Relaxed structures from a DFT study of an ordered monolayer of the phosphonic acid C18H39O3P (R-PO(OH)2 → RPO3H* + ½ H2, R = octadecyl) on bare RuAl(110)

They can include metastable forms, forms that only their symmetry keeps from distorting, and reference structures, such as a clean host or a free molecule. Many lattices were held, and may come from another functional. Learned potentials proposed many of the starting structures, and made any amorphous part.

A slab (20 Al, 36 C, 76 H, 6 O, 2 P and 20 Ru atoms), relaxed in rev-vdW-DF2 with the first 20 atoms held:
160
Lattice="2.9768 8.4196 0 -5.9535 4.2098 0 0 0 54" pbc="T T F"
Ru -2.977 2.105 1
Ru 0 2.105 1
Al -4.465 4.21 1
Al -1.488 4.21 1
Al 1.488 4.21 1
Ru -2.977 6.315 1
Ru 0 6.315 1
Al -1.488 8.42 1
Al 1.488 8.42 1
Ru -2.977 10.524 1
Ru 0 0 3.105
Al -1.488 2.105 3.105
Ru -2.977 4.21 3.105
Ru 0 4.21 3.105
Al -4.465 6.315 3.105
Al -1.488 6.315 3.105
Al 1.488 6.315 3.105
Ru -2.977 8.42 3.105
Ru 0 8.42 3.105
Al -1.488 10.524 3.105
Al 1.467 8.405 5.138
Ru -2.975 2.103 5.234
Ru -0.023 2.09 5.224
Al -4.428 4.217 5.189
Al -1.522 4.212 5.224
Ru -2.977 6.319 5.194
Ru 0.017 6.29 5.216
Al -4.453 8.415 5.216
Al -1.491 8.416 5.177
Ru -2.971 10.539 5.287
Ru 0.052 8.416 7.219
Ru 2.934 8.445 7.198
Ru -0.04 4.237 7.272
Al -1.478 6.31 7.283
Al -4.454 6.368 7.283
Ru -2.903 8.37 7.3
Al -1.516 2.133 7.403
Ru -3.044 4.286 7.399
Al -1.439 10.537 7.409
Al 1.454 6.256 7.464
O -0.766 2.797 9.089
O -1.952 9.882 9.158
O 1.599 6.52 9.378
O -2.964 3.978 9.681
H -0.209 5.347 9.835
P -2.992 10.57 10.082
P -1.552 3.618 10.155
H -4.448 3.754 10.224
O -2.429 11.979 10.532
O -0.693 4.897 10.579
H -4.121 7.868 10.575
H 0.843 9.212 10.703
H -2.43 7.671 11.053
C -3.397 8.095 11.379
C -3.26 9.61 11.574
C 0.627 9.779 11.628
H -0.448 10.023 11.603
C -1.537 2.657 11.669
H -0.471 2.432 11.845
H -4.491 5.56 11.858
H 1.77 5.811 12.019
H -0.025 7.112 12.129
H -2.44 9.832 12.278
H -1.873 3.308 12.495
H -2.844 5.56 12.495
C -3.867 5.932 12.693
C -3.849 7.457 12.694
H 1.987 8.559 12.768
H 1.098 3.633 12.946
C 0.943 8.917 12.852
C 0.007 7.728 13.049
H -1.025 8.096 13.201
H -1.937 11.837 13.257
H -3.187 7.803 13.513
H -0.587 5.075 13.556
H 0.909 9.55 13.762
H -3.303 3.498 13.985
C -4.384 5.369 14.018
C -4.347 3.845 14.106
H 1.446 6.5 14.103
H 0.531 1.508 14.181
C 0.409 6.863 14.244
C -0.513 5.671 14.487
H -1.535 6.035 14.7
H -2.448 9.755 14.684
H -3.791 5.794 14.853
H -1.084 2.994 14.976
H 0.437 7.494 15.155
H 0.972 4.394 15.407
H -0.817 9.857 15.36
C -1.918 11.718 15.423
C -1.861 10.194 15.514
C -0.044 4.773 15.632
H -2.964 12.057 15.556
C -0.975 3.593 15.903
H -1.987 3.971 16.144
H -2.917 7.683 16.088
H -4.323 3.735 16.267
H 1.414 9.337 16.382
H 0.053 5.379 16.556
H 0.513 2.293 16.784
H -1.283 7.778 16.759
C -2.381 9.64 16.839
C -2.325 8.116 16.92
C -0.494 2.682 17.032
H -3.423 9.979 16.994
C -1.436 1.511 17.31
H -3.365 5.597 17.501
H -2.44 1.9 17.564
H -1.791 10.072 17.673
H 0.949 7.249 17.794
H -0.373 3.28 17.958
H 0.054 0.201 18.175
H -1.731 5.703 18.173
C -2.84 7.559 18.245
C -2.775 6.035 18.331
H -3.885 7.892 18.401
C 2.028 9.013 18.432
C 1.085 7.845 18.719
H -3.806 3.512 18.936
H 0.083 8.238 18.979
H -2.253 7.996 19.079
H 0.5 5.158 19.236
H -0.817 1.189 19.358
H -2.171 3.632 19.604
H -3.374 10.748 19.577
C -3.289 5.484 19.66
C -3.217 3.961 19.761
H -4.335 5.813 19.812
C 1.58 6.934 19.842
C 0.642 5.767 20.151
H -0.359 6.16 20.415
H -1.245 9.856 20.379
H -2.706 5.93 20.491
H 0.025 3.114 20.712
H 1.723 7.536 20.761
H -3.807 8.679 21.004
C -3.727 3.418 21.096
H 0.383 9.994 21.059
H -4.776 3.738 21.243
C -0.667 10.315 21.207
C 1.153 4.872 21.281
C 0.217 3.714 21.625
H -1.628 7.755 21.828
H -3.15 3.878 21.923
H -0.767 4.117 21.936
H -0.412 1.038 22.185
H 1.314 5.489 22.188
H -4.219 6.593 22.397
C -1.182 9.77 22.54
H -0.018 7.922 22.568
C -1.07 8.248 22.643
C 0.762 2.797 22.722
H -2.236 10.077 22.672
C -0.192 1.654 23.074
H -0.621 10.241 23.368
H -1.152 2.041 23.454
H 0.971 3.399 23.627
H -1.473 7.871 23.597
H 0.232 0.988 23.843
